When the Mn-H pair (Mn_Ga–H_i) in wurtzite gallium nitride (charge +1, spin 2, about Cs symmetry, nucleus: Mn with 4 N at 1.89 to 2.43 Å, 1 H at 1.94 Å and 2 Ga at 2.72 Å, part of the defect and with the most spin) is calculated with DD-PBE0 on HSE06 geometries (remark: transition-metal guests' couplings missed their lab check; the orbital term is left out, and may be large), the isotropic ⁵⁵Mn hyperfine coupling a is 30.7 MHz and the axial ⁵⁵Mn hyperfine coupling b (A∥ = a + 2b) is 21.4 MHz.